With transition-state theory on rev-vdW-DF2//r2SCAN+rVV10, we obtain for the reaction Ru(tmm)(CO)3 → Ru(tmm)(CO)2* + CO (Ru(tmm)(CO)3 = tricarbonyl(trimethylenemethane)ruthenium) at a full inhibitor layer of acetic acid (bound by AcOH + OH* → C2H3O2* + H2O; 3.4 per nm²) on amorphous SiO2 with 4.1 OH per nm² (1.45 nm² cell, gas at 10 Pa) (remark: not checked against measurements; from a constrained structure, not a true saddle; one patch of a glass that a learned potential made; the constraint may raise the top; the slab has a lower form; with estimated vibrations) a log10 of the net turnover frequency in s⁻¹ at 150 °C, neglecting competing reactions of -21.8, a log10 of the net turnover frequency in s⁻¹ at 250 °C, neglecting competing reactions of -17.9 and a log10 of the net turnover frequency in s⁻¹ at 350 °C, neglecting competing reactions of -15.3.
With transition-state theory on rev-vdW-DF2//r2SCAN+rVV10, we obtain for the reaction SiH2(NEt2)2 → SiH(NEt2)2* + H* (SiH2(NEt2)2 = bis(diethylamino)silane) at a full inhibitor layer of (dimethylamino)trimethylsilane (bound by SiMe3(NMe2) → SiC5H14N* + ½ H2; 1.9 per nm²), less one molecule per cell, on clean (0001) facet of Ru (1.57 nm² periodic slab, gas held at 10 Pa) (remark: not checked against measurements; assumes that the H is carried off; the inhibitors move aside, over an unknown barrier; with estimated vibrations) a log10 of the net turnover frequency in s⁻¹ at 150 °C, neglecting competing reactions of 4.3, a log10 of the net turnover frequency in s⁻¹ at 250 °C, neglecting competing reactions of 4.2 and a log10 of the net turnover frequency in s⁻¹ at 350 °C, neglecting competing reactions of 4.2.
Calculations on the reaction [C5H9O2]* + HfCp(NMe2)3 → NMe2* + [C5H9O2]Hf(C5H5)(NMe2)2 (HfCp(NMe2)3 = (cyclopentadienyl)tris(dimethylamido)hafnium) at a full inhibitor layer of pivalic acid (bound by tBuCOOH + NH2* → C5H9O2* + NH3; 3.4 per nm²) on amorphous Si3N4 with 4.3 NH2 and 4.3 NH per nm² (1.16 nm² cell, gas at 10 Pa) with transition-state theory on HSE06-D3(BJ)//r2SCAN+rVV10 (remark: not checked against measurements; from a constrained structure, not a true saddle; its edge-sharing tetrahedra may be unusually reactive; one patch of a glass that a learned potential made; other bonds change too; the final products' energy is unknown; the slab has a lower form; with estimated vibrations) yield a log10 of the net turnover frequency in s⁻¹ at 150 °C, neglecting competing reactions of -78.6, a log10 of the net turnover frequency in s⁻¹ at 250 °C, neglecting competing reactions of -64.4 and a log10 of the net turnover frequency in s⁻¹ at 350 °C, neglecting competing reactions of -54.7.
Calculations on the reaction HfCp(NMe2)3 → Hf(C5H5)(NMe2)2* + NMe2* (HfCp(NMe2)3 = (cyclopentadienyl)tris(dimethylamido)hafnium) at a full inhibitor layer of trimethylamine (bound by NMe3 → C3H8N* + ½ H2; 3.4 per nm²) on clean (110) facet of W (1.48 nm² periodic slab, gas held at 10 Pa) with transition-state theory on optB88-vdW//r2SCAN+rVV10 (remark: not checked against measurements; from a constrained structure, not a true saddle; the final products' energy is unknown; with estimated vibrations) yield a log10 of the net turnover frequency in s⁻¹ at 150 °C, neglecting competing reactions of -44.4, a log10 of the net turnover frequency in s⁻¹ at 250 °C, neglecting competing reactions of -37.3 and a log10 of the net turnover frequency in s⁻¹ at 350 °C, neglecting competing reactions of -32.4.
Calculations on the reaction [C6H6N]* + MoO2Br2 → Br* + [C6H6N]MoO2Br at a full inhibitor layer of aniline (bound by aniline + OH* → C6H6N* + H2O; 4.5 per nm²) on amorphous Al2O3 with 7.2 OH per nm² (1.11 nm² cell, gas at 10 Pa) with transition-state theory on HSE06-D3(BJ)//r2SCAN+rVV10 (remark: not checked against measurements; from a constrained structure, not a true saddle; one patch of a glass that a learned potential made; the slab has a lower form; the top may be a constrained point on the way into the layer; with estimated vibrations) yield a log10 of the net turnover frequency in s⁻¹ at 250 °C, neglecting competing reactions of -12.3, a log10 of the net turnover frequency in s⁻¹ at 400 °C, neglecting competing reactions of -9.8 and a log10 of the net turnover frequency in s⁻¹ at 550 °C, neglecting competing reactions of -8.1.
With transition-state theory on r2SCAN+rVV10, we obtain for the reaction O-H* + HfCp2Cl2 → O-Hf(C5H5)Cl2* + CpH (HfCp2Cl2 = dichlorobis(cyclopentadienyl)hafnium) at a full inhibitor layer of acetylacetone (enol) (bound by Hacac + OH* → C5H7O2* + H2O; 3.3 per nm²), less one molecule per cell, on amorphous HfO2 with 6.7 OH per nm² (1.19 nm² cell, gas at 10 Pa) (remark: not checked against measurements; from a constrained structure, not a true saddle; one patch of a glass that a learned potential made; with estimated vibrations) a log10 of the net turnover frequency in s⁻¹ at 150 °C, neglecting competing reactions of -25.6, a log10 of the net turnover frequency in s⁻¹ at 250 °C, neglecting competing reactions of -21.1 and a log10 of the net turnover frequency in s⁻¹ at 350 °C, neglecting competing reactions of -18.1.